DFT results

Calculations on rutile SnO2 (001) (P42/mnm) (8.0 Å film) with rigid-ion Morse (force field) yield a surface energy of 2.57 J/m².

Calculations on the (11-20) surface of CoNiSi4 (R-3m) (3.8 Å film) with DFT-PBEsol yield a surface energy of 1.74 J/m².

With DFT-PBEsol, we obtain for Ru2NiSi6 (100) (Immm) (7.7 Å film) (remark: doubtful: it includes the strain energy of another functional's geometry) a surface energy of 1.51 J/m².

Calculations on ordered Hf0.5Ti0.5Si (010) (P21/m) (7.4 Å film) with DFT-r2SCAN (remark: doubtful: it includes the strain energy of another functional's geometry) yield a surface energy of 1.94 J/m².

With LAK, we obtain for K2S (111) (Fm-3m) (4.3 Å film) (remark: doubtful: it includes the strain energy of another functional's geometry) a surface energy of 0.23 J/m².

Calculations on Na2PtH6 (110) (Fm-3m) (5.1 Å film) with TPSS (remark: doubtful: it includes the strain energy of another functional's geometry) yield a surface energy of 0.23 J/m².

With optB86b-vdW, we obtain for Co3B (100) (Pnma) (7.6 Å film) (remark: doubtful: it includes the strain energy of another functional's geometry) a surface energy of 3.21 J/m².

Calculations on CsTlClI (110) (P4mm) (10.3 Å film) with r²SCAN+D3(BJ) (remark: doubtful: it includes the strain energy of another functional's geometry) yield a surface energy of 0.14 J/m².

Calculations on Zr2Si (101) (I4/mcm) (6.2 Å film) with DFT-PBE (remark: doubtful: it includes the strain energy of another functional's geometry) yield a surface energy of 2.07 J/m².

With PET-OMAD-S (machine-learned potential), we obtain for GaAl2As3 (100) (Imm2) (6.1 Å film) a surface energy of 0.77 J/m².

With BLYP, we obtain for the (311) surface of Ag (Fm-3m) (12.5 Å film) a surface energy of 0.63 J/m². As measured, Ag (Fm-3m) has a mean surface energy of 1.13 J/m² (solid-vapor interface).

Calculations on the (100) surface of Fe5Ni (Cmmm) (8.1 Å film) with DFT-PBE yield a surface energy of 2.24 J/m².

Calculations on a (111) slab of cuprite (Cu2O) (9.8 Å film) with PBE+U (remark: doubtful: it includes the strain energy of another functional's geometry) yield a surface energy of 0.68 J/m².

With DFT-PBEsol, we obtain for fluorite-type PtIn2 (110) (11.3 Å film) a surface energy of 1.01 J/m².

Calculations on ordered Sc0.5In0.5N (11-20) (R-3m) (4.9 Å film) with DFT-PBEsol yield a surface energy of 2.36 J/m².

Calculations on Co2Al5 (110) (C2/m) (10.4 Å film) with DFT (LDA) yield a surface energy of 2.00 J/m².

With PET-OMAD-S (machine-learned potential), we obtain for BiP (11-20) (R3m) (12.2 Å film) a surface energy of 0.51 J/m².

Calculations on MnCo2 (0001) (P-3m1) (6.0 Å film) with MEAM (force field) yield a surface energy of 1.79 J/m².

With PET-OMat-S (machine-learned potential), we obtain for MnP-type WP (100) (8.6 Å film) a surface energy of 2.13 J/m².

With DFT-PBE, we obtain for Re2N (10-10) (P63/mmc) (9.8 Å film) (remark: doubtful: it includes the strain energy of another functional's geometry) a surface energy of 2.80 J/m².

Calculations on ScIn2GaO6 (11-20) (P-6m2) (3.4 Å film) with SevenNet-l3i5 (machine-learned potential) yield a surface energy of 0.80 J/m².

With DFT-PBE, we obtain for the (010) surface of TaNbC2 (C2/m) (9.5 Å film) a surface energy of 3.11 J/m².

Calculations on the (010) surface of PtPdSi2 (P21/m) (5.4 Å film) with PET-OMat-S (machine-learned potential) yield a surface energy of 1.29 J/m².

With PET-OMat-S+D3(BJ) (machine-learned potential), we obtain for In2GaAs2Sb (010) (Cm) (8.6 Å film) a surface energy of 0.61 J/m².